compound  system  theory  work function [eV]
L12 PaIr<sub>3</sub>  (111) facet  GGA-PBE  4.32